Task: estimate the HSE06 result for a neutral Si monovacancy (V_Si) (site 6 of 7) in Ge2Si7Sn [P1, #1] (relative to the pure elements, supercell of 30 atoms) (remark: doubtful: it includes the strain energy of another functional's geometry).
Answer: E_f 2.67 eV

Q: What does r²SCAN give for a neutral S-on-Si antisite (S_Si) in Cs2S3Si [C2/m, #12] (relative to the pure elements, supercell of 36 atoms)?
A: The E_f is 4.08 eV.

Task: estimate the HSE06 result for a neutral Mg-on-Zn antisite (Mg_Zn) (site 1 of 3) in MgSSe3Zn3 [Cm, #8] (relative to the pure elements, supercell of 32 atoms) (remark: doubtful: it includes the strain energy of another functional's geometry).
Answer: E_f -1.04 eV

Task: estimate the r2SCAN+D3(BJ) result for a neutral S-on-W antisite (S_W) in MoS4W [P-6m2, #187] (relative to the pure elements, supercell of 24 atoms).
Answer: E_f 6.14 eV

Task: estimate the r²SCAN result for a neutral O vacancy (3-fold site) in LaYO3 [P3m1] (30-atom cell, from the pure elements).
Answer: E_f 6.84 eV

Q: What does r2SCAN+rVV10 give for a neutral Ni vacancy (site 1 of 2) in HfTaNi6 [P-6m2] (24-atom cell, from the pure elements)?
A: The E_f is 1.89 eV.

Q: What does HSE06 give for a neutral Hf monovacancy (V_Hf) (13-fold site) in Co2Hf3Si4 [C2/m, #12] (relative to the pure elements, supercell of 27 atoms) (remark: doubtful: it includes the strain energy of another functional's geometry)?
A: The E_f is 3.29 eV.

Task: estimate the r2SCAN+rVV10 result for a neutral Ti monovacancy (V_Ti) (site 2 of 3) in C6Ti5Zr [P-3m1, #164] (relative to the pure elements, supercell of 48 atoms) (remark: doubtful: the cell's symmetry or starting geometry may have kept it from a lower structure).
Answer: E_f 9.83 eV

Q: What does r2SCAN+SOC give for a neutral B monovacancy (v_B) in B2GaV5 [I4/mcm, #140] (relative to the pure elements, supercell of 32 atoms) (remark: doubtful: it includes the strain energy of another functional's geometry)?
A: The E_f is 3.61 eV.

Task: estimate the HSE06 result for a neutral W monovacancy (V_W) in Ba3Cl2O5W [P2_1/m, #11] (relative to the pure elements, supercell of 44 atoms).
Answer: E_f 13.69 eV

Q: What does HSE06 give for a neutral S monovacancy (V_S) (site 3 of 6) in S6TeZn7 [R3m, #160] (relative to the pure elements, supercell of 42 atoms) (remark: doubtful: it includes the strain energy of another functional's geometry)?
A: The E_f is 3.97 eV.

Task: estimate the PET-MAD-S 1.6 (machine-learned potential) result for a neutral C self-interstitial (C_i) in CP3Se3Y8 [R-3m, #166] (relative to the pure elements, supercell of 30 atoms).
Answer: E_f -0.50 eV

Task: estimate the PET-OMAD-S (machine-learned potential) result for a neutral Ga-on-Al antisite in Zr2Pd2Cu2GaAl [P-4m2] (32-atom cell, from the pure elements).
Answer: E_f 0.20 eV

Q: What does PET-MAD-S 1.6 (machine-learned potential) give for a neutral Ge monovacancy (V_Ge) (site 2 of 3) in Ge7Ir5 [I4mm, #107] (Ge-rich environment, 36 atoms per supercell)?
A: The E_f is 1.79 eV.

Task: estimate the r2SCAN+D3(BJ) result for a neutral O monovacancy (V_O) (next to 4 Zn) in Cd2MgO5Zn2 [I-4m2, #119] (relative to the pure elements, supercell of 50 atoms).
Answer: E_f 4.13 eV

Task: estimate the LDA result for a neutral Ni self-interstitial (Ni_i) in BiLaNi [F-43m, #216] (relative to the pure elements, supercell of 24 atoms) (remark: doubtful: it includes the strain energy of another functional's geometry).
Answer: E_f 1.29 eV

Q: What does SOGGA give for a neutral Cd vacancy in CdIn2GeO6 [R3] (40-atom cell, from the pure elements) (remark: doubtful: it includes the strain energy of another functional's geometry)?
A: The E_f is 4.85 eV.

Task: estimate the SevenNet-0 (machine-learned potential) result for a neutral P monovacancy (V_P) (site 1 of 4) in Al4GaP4Sb [Cm, #8] (relative to the pure elements, supercell of 30 atoms).
Answer: E_f 3.00 eV

Q: What does LDA give for a neutral Sn monovacancy (V_Sn) (site 1 of 2) in InSn3Ti12 [Pmmm, #47] (relative to the pure elements, supercell of 32 atoms) (remark: doubtful: it includes the strain energy of another functional's geometry)?
A: The E_f is 4.69 eV.

Task: estimate the r²SCAN result for a neutral Sc monovacancy (V_Sc) in Pt9Sc2Zn [P4/mmm, #123] (relative to the pure elements, supercell of 24 atoms).
Answer: E_f 5.64 eV

Task: estimate the PET-MAD-S 1.6 (machine-learned potential) result for a neutral S vacancy (site 1 of 6) in Ge3Bi2S6 [R3m] (33-atom cell, from the pure elements) (remark: doubtful: it includes the strain energy of another functional's geometry).
Answer: E_f 1.87 eV

Q: What does PET-MAD-S 1.6 (machine-learned potential) give for a neutral Ge-on-Si antisite (Ge_Si) (next to 3 C and 1 Ge) in C2GeSi3 [C222, #21] (relative to the pure elements, supercell of 24 atoms)?
A: The E_f is 0.85 eV.

Q: What does HSE06 give for a neutral Ba monovacancy (V_Ba) (next to 2 Ag and 1 Au) in Ag3AuBa8 [R-3m, #166] (relative to the pure elements, supercell of 24 atoms) (remark: doubtful: it includes the strain energy of another functional's geometry)?
A: The E_f is 1.41 eV.

Task: estimate the HSE06 result for a neutral Cu vacancy in PdCuIn4 [I422] (24-atom cell, from the pure elements) (remark: doubtful: it includes the strain energy of another functional's geometry).
Answer: E_f 0.60 eV